## scission of a ring bond in cyclo[C(CH₃)(O)CHCHCHCH]*, yielding CH₃C(O)CHCHCHCH*, on Ir(111)
harmonic transition-state theory on RPBE//rev-vdW-DF2 results
base-10 logarithm of the forward reaction rate constant in s⁻¹ at 200 °C: 6.1
base-10 logarithm of the forward reaction rate constant in s⁻¹ at 300 °C: 7.4
base-10 logarithm of the forward reaction rate constant in s⁻¹ at 400 °C: 8.4
common logarithm of the rate constant of the back reaction in s⁻¹ at 300 °C: 4.5

## amorphous indium gallium zinc oxide with an atomic ratio of In:Ga:Zn = 1:3:2, O atom (bonded to 2 Ga and 1 Zn; 3.09 Å from the defect) at an O vacancy (charge +2; the missing O was bonded to 1 In and 3 Ga; nearest metals Ga at 2.2 Å, In at 2.3 Å, Ga at 2.5 Å, Ga at 2.6 Å and Ga at 3.0 Å)
LAK on r2SCAN geometries results
remark: such values missed their lab check; a learned potential made the glass
electric quadrupole coupling constant C_Q of the O-17 nucleus: 5.30 MHz

## corundum-type Ga₂O₃, Sn_Ga defect
r²SCAN results
nearest-neighbour Sn–O distance, charge state +1: 2.01 Å
displacement of Sn from the lattice site in charge state +1: 0.02 Å

## reaction RhF₅* + AlH₃F* → RhHF₅* + AlH₂F* on the Al/Rh-terminated RhAl(110) surface
RPBE//rev-vdW-DF2 results
remark: only an estimate, as no saddle converged; further bonds break past the saddle
activation energy relative to the separately adsorbed reactants: 1.78 eV

## Al₂Ca (space group #227), Al_Ca defect
r2SCAN + dilute-defect thermodynamics results
remark: not checked against measurements
effective formation energy at 300 °C in the stoichiometric crystal: 1.34 eV
apparent defect formation energy at 300 °C, 0.2 at.% excess Al: 0.00 eV
apparent defect formation energy at 300 °C, 0.2 at.% excess Ca: 3.35 eV

## a-Si₂N₂O (NH₂: 1.7 nm⁻², OH: 3.4 nm⁻², NH: 3.4 nm⁻²), reaction N-H* + GeCl4 → N-GeCl3* + HCl, 1.18 nm² periodic slab model
ωB97M-V//r2SCAN+rVV10 results
remark: not checked against measurements; its edge-sharing tetrahedra may be unusually reactive; one patch of a glass that a learned potential made; the slab has a lower form
energy change of reaction from isolated reactants to adsorbed products: -0.41 eV
ΔE_rxn (separated reactants → separated products): -0.03 eV
by-product desorption energy: 0.37 eV

## amorphous SiO₂ film surface with an areal OH density of 4.1/nm², reaction Mo(cht)(CO)3 → Mo(cht)(CO)2* + CO (Mo(cht)(CO)3 = tricarbonyl(cycloheptatriene)molybdenum) at a full inhibitor layer of trimethoxy(propyl)silane (bound by Si(nPr)(OMe)3 + H* → SiC5H13O2* + CH4O; 2.8 per nm²), less one molecule per cell,, surface cell area 1.45 nm², p = 10 Pa
transition-state theory on HSE06-D3(BJ)//r2SCAN+rVV10 results
remark: not checked against measurements; from a constrained structure, not a true saddle; one patch of a glass that a learned potential made; the slab has a lower form; with estimated vibrations
Arrhenius activation energy for reaction from the adsorbed state (250 °C): 1.55 eV
log10 of the forward rate constant from the adsorbed state (s⁻¹) at 250 °C: -2.1
log10(k_−1/s⁻¹) for the reverse step at 250 °C: 9.4
log10 of the reaction probability at 250 °C: -11.5

## substitutional F on the O site in amorphous Ga-Zn-O (Ga:Zn = 1:2), O site originally coordinated by two Ga at 1.83 and 1.85 Å and one Zn at 1.99 Å
HISS results
remark: a learned potential made the glass; not checked against measurements; one site in one model
reaction energy for filling the oxygen vacancy with ½F₂ (charge state 0 → +1, Fermi level at the CBM, negative if favorable): -3.84 eV
reaction energy for filling the oxygen vacancy with ½F₂ (charge state +2 → +1, Fermi level at the CBM, negative if favorable): -6.16 eV